Simulation summary

MoC (P-6m2), Ta migration by the vacancy mechanism, on Mo's site, paired with a vacancy of Mo by r²SCAN → Bader charge of Ta (at the transition state) 1.89 e, magnetic moment of Ta (at the transition state) 0 μB, relaxation volume (at the transition state) 2.5 Å³, shortest Ta-C distance (at the transition state) 2.19 Å, shortest Ta-Mo distance (at the transition state) 2.83 Å
α-cristobalite SiO2(101) with 4.9 single silanols per nm², reaction La-O-H* + ZnEt2 → La-O-ZnEt* + C2H6 (next cycle's ligand exchange; following O-H* + LaCp3 → O-La(C5H5)2* + CpH and then O-La(C5H5)2* + H2O → O-La(C5H5)(OH)* + CpH and then O-La(C5H5)(OH)* + H2O → O-La(OH)2* + CpH; the grafted La is bonded to two O and two OH of the surface), 1.63 nm² cell by r2SCAN+rVV10 (remark: the starting surface has a lower form) → H-C distance at the transition state (a bond that the reaction forms) 1.48 Å, Zn-O distance at the transition state (a bond that the reaction forms) 2.67 Å, O-H distance at the transition state (a bond that the reaction breaks) 1.19 Å, Zn-C distance at the transition state (a bond that the reaction breaks) 2.10 Å, lower bound on the transition state's imaginary frequency 831 cm-1
FeF3 in its bulk form (R-3c), etch reaction FeF3(s) + HCl(g) → FeF2Cl(g) + HF(g) by rev-vdW-DF2//r2SCAN+rVV10 (remark: only r2SCAN+rVV10 has a lab check's verdict) → overall reaction energy per atom removed 1.93 eV
Rh(Me-amd)(CO)2 adsorbed on Rh(111) precovered with 10.2 O per nm², 1.57 nm² cell, Me-amd: N,N'-dimethylacetamidinate by rev-vdW-DF2 → net Bader charge on the adsorbate 0.36 e, work function change on adsorption -1.37 eV, highest harmonic wavenumber of the adsorbate 3063 cm-1
unfunctionalized AlN(10-10), ordered monolayer of the sulfonic acid C6H6O3S (R-SO3H → RSO3* + H*, R = phenyl, H* on a surface anion), surface density 3.24 molecules per nm², 1 in each cell by rev-vdW-DF2 (remark: this kind of calculation missed its lab check; such changes were mostly too negative) → change in work function on coating (the step in the vacuum level, with no band bending) -1.56 eV
a 2-atom Re cluster on bare β-Mo2N(001), lowest form found, unreacted with the surface by PBEsol (remark: the same calculation in r2SCAN+rVV10 missed its lab check; rests on an intact structure that is metastable against reacting with the surface) → binding energy per atom against isolated adatoms (positive if bound) 0.27 eV, energy to detach one atom as an isolated adatom 0.55 eV, energy per atom relative to the bulk metal 2.48 eV, binding energy per atom against free atoms (positive if bound) 6.30 eV
bare Ti(0001), reaction N2H4 → NHNH2* + H* (dissociative adsorption), 1.19 nm² cell by RPBE//r2SCAN+rVV10 (remark: not checked against measurements; its electronic state is in doubt; may bind too weakly, as it quenches the slab's magnetism in r2SCAN+rVV10; r2SCAN+rVV10's magnetism here may be an artefact) → adsorption energy before reaction (negative if bound) -0.79 eV
SiO2/GaN(1-100) interface, N atom (bonded to 4 Ga at 1.95 to 1.97 Å; 3.2 Å from the defect's centre; 3.5 Å into the GaN from the interface) at an N vacancy (charge 0; spin moment 1 μB; 4.4 Å into the GaN from the interface) in a stack by PBEsol ΔSCF on HSE06 geometries (remark: atoms' shifts narrowly missed their lab check; one small model of the interface; the mean of any spin-split line) → core-level N 1s binding-energy shift (relative to the same atom without the defect) -0.18 eV
bare W(100), one impact of a neutral 25 eV He atom, incident along the normal, on a line that passes 1.81 Å from W at the top and 1.89 Å from W at the top, slab at 0 K, at the moment of the greatest force on the projectile by r²SCAN (remark: not checked against measurements; one trajectory, not a mean) → potential energy (relative to the slab at rest and the projectile far away) 23.57 eV
gaseous SeHF, name: fluorohydridoselenium by binary-encounter-Bethe (BEB) theory on Hartree-Fock orbitals with an ωB97M-V threshold (remark: this method missed its lab check) → peak total electron-impact ionization cross section 5.06 Å²
amorphous In-Zn oxide (In:Zn = 1:5), O atom (bonded to 1 In and 3 Zn; 2.76 Å from the defect) at two interstitial H from a split H2 (charge 0; as one H on metal and a hydroxyl; the metals nearest to either H are Zn at 1.6 Å, Zn at 2.4 Å, Zn at 2.5 Å, In at 2.6 Å and In at 2.7 Å) by LAK on r2SCAN geometries (remark: such values missed their lab check; a learned potential made the glass; includes a lasting rearrangement of the glass) → quadrupole coupling C_Q of ¹⁷O 2.43 MHz
diamond-cubic Ge (Fd-3m), In on Ge's site next to In on Ge's site, net spin 1 μB at charge -1 and 0 μB at charge -2 by HISS (remark: the pair isn't bound at some charges; such values missed their lab check) → vertical emission energy if radiative (electron capture at charge -1) 0.14 eV, vertical photoionization energy (electron release from charge -2) 0.49 eV, vertical emission energy if radiative (hole capture at charge -2) 0.58 eV, vertical photoionization energy (hole release from charge -1) 0.92 eV